Computed values

At the r²SCAN+rVV10 level, the (011) surface of NaBaPS4 (P21/m) shows a specific surface energy of 0.2 J m⁻².
At the DFT-r2SCAN level, a potassium gallium hydride(001) slab (Pnma) shows a specific surface energy of 0.1 J m⁻².
According to r²SCAN+rVV10, a defect chalcopyrite mercury thiogallate(103) slab has a specific surface energy of 0.7 J m⁻².
At the r²SCAN+rVV10 level, a C7H4OClF(110) slab (P21/c) shows a specific surface energy of 0.1 J m⁻².
At the DFT-r2SCAN level, the (112) surface of Ni2PdP (Cmcm) (no spin) shows a specific surface energy of 1.6 J m⁻².
According to DFT-r2SCAN, a (100)-oriented surface of cubic sodium tungsten bronze (NaWO3) has a specific surface energy of 1.2 J m⁻².
At the DFT-r2SCAN level, a Ca2PH(10-11) slab (R-3m) (remark: perhaps lowered by a distortion) shows a specific surface energy of 0.5 J m⁻².
At the r²SCAN+rVV10 level, a K2TeS4(22-1) slab (C2/m) shows a specific surface energy of 0.4 J m⁻².
According to r²SCAN+rVV10, the (110) surface of AgPS3 (C2/m) has a specific surface energy of 0.2 J m⁻².
According to r²SCAN+rVV10, a SrCaP2(11-21) slab (P-62m) (remark: may be polar) has a specific surface energy of 1.0 J m⁻².
At the DFT-r2SCAN level, an AgHg2GaS4(001) slab (I-42m) shows a specific surface energy of 0.2 J m⁻².
According to DFT-r2SCAN, a BaSrMo2O6(311) slab (Fm-3m) has a specific surface energy of 1.5 J m⁻².
According to DFT-r2SCAN, a LiGdZn2Ge2(0001) slab (P63/mmc) has a specific surface energy of 0.6 J m⁻².
According to DFT-r2SCAN, an antifluorite rubidium monoxide(111) slab has a specific surface energy of 0.2 J m⁻².
At the r²SCAN+rVV10 level, a NaCuS2(001) slab (P21/c) shows a specific surface energy of 0.4 J m⁻².
At the DFT-r2SCAN level, the (111) surface of ScCo4Ge6 (I-42m) (no spin) shows a specific surface energy of 1.4 J m⁻².
At the r²SCAN+rVV10 level, an AsSeS(51-1) slab (C2/m) shows a specific surface energy of 0.2 J m⁻².
According to DFT-r2SCAN, the (011) surface of Ba10Cu5O17 (P-1) has a specific surface energy of 0.4 J m⁻².
At the r²SCAN+rVV10 level, a ScSeS(011) slab (P-1) shows a specific surface energy of 0.4 J m⁻².
According to DFT-r2SCAN, a BaIn4Se7(010) slab (Pmn21) has a specific surface energy of 0.5 J m⁻².
At the DFT-r2SCAN level, the (010) surface of Mn4Al5 (C2/m) shows a specific surface energy of 1.7 J m⁻².
At the DFT-r2SCAN level, the (115) surface of DyPd15Sn4 (P4/mmm) shows a specific surface energy of 1.3 J m⁻².
At the DFT-r2SCAN level, an AgMgGaTe3(100) slab (Cm) (remark: may be polar) shows a specific surface energy of 0.4 J m⁻².
At the r²SCAN+rVV10 level, a GeSb4Se4(10-13) slab (P-3m1) shows a specific surface energy of 0.5 J m⁻².